Ga3RhY2, slab model of the (10-10) surface, about 14 Å thick (on the ordered crystal's own axes), with Pb for the outermost Ga by HSE06 -> computed band gap 0.00 eV
NiCu5 (P-3m1), (11-20) surface, 5.0 Å film by r2SCAN+rVV10 -> net moment 0.10 μB/atom
Mo3S5Se3V (P3m1, #156), neutral missing sulfur atom (site 2 of 5), 36-atom cell by r2SCAN+D3(BJ) -> density of states within about 0.4 eV of the Fermi level 0.167 states/eV per atom, spin polarisation near the Fermi level -30.31 %, net spin moment of the cell 2.855 μB, largest spin moment on one atom 0.954 μB
GeO4Si(001) surface (P-421m, #113), 11.2 Å film by r2SCAN+D3(BJ) -> ionization energy 6.68 eV
C3NbTa5 (P3m1, #156) by GGA-PBEsol -> density of states within about 0.4 eV of the Fermi level 0.315 states/eV per atom
Cd2Al3InO8 (R-3m) by GGA-PBEsol -> mean electron mass 0.26 m_e
Al4SiSnTe2 (I-4, #82) by HSE06 -> bulk modulus 52 GPa
GaMnPd2 (I4/mmm, #139) by GGA-PBEsol (remark: without LO-TO splitting) -> top optical phonon 229 cm-1
Sr2Pd (I4/mmm) by GGA-PBEsol -> density of states within about 0.4 eV of the Fermi level 0.634 states/eV per atom
F6HPd (C2/m, #12) by rVV10 -> density of states within about 0.4 eV of the Fermi level 0.708 states/eV per atom
La2HfO5 (Cmcm), neutral La-on-Hf antisite, 48-atom cell, from the pure elements by r²SCAN -> defect formation energy 3.81 eV
Ag2S3Te(010) surface (Cc, #9), 11.4 Å film by HISS+SOC -> computed band gap 2.83 eV